Simulation summary

When gaseous SiMe3Br (name: bromotrimethylsilane) is calculated with ωB97M-V//ωB97X-D3(BJ) (remark: the ion is at best metastable), the Si 3p AO contribution to the excess-electron MO (fragmented anion) is 66 %, the H 1s AO contribution to the excess-electron MO (fragmented anion) is 10 %, the Si 3s AO contribution to the excess-electron MO (fragmented anion) is 9 %, the C 2p AO contribution to the excess-electron MO (fragmented anion) is 8 % and the root-mean-square radius of the orbital occupied by the excess electron in the dissociated anion is 1.9 angstrom.
We ran ωB97M-V//ωB97X-D3(BJ) on gaseous SiCl2(OMe2) (name: dichloro(dimethyl ether)silicon) and found that its Si 3p AO contribution to the excess-electron MO (fragmented anion) is 84 %, its Cl 3p AO contribution to the excess-electron MO (fragmented anion) is 13 % and its root-mean-square radius of the orbital occupied by the excess electron in the dissociated anion is 2.0 angstrom.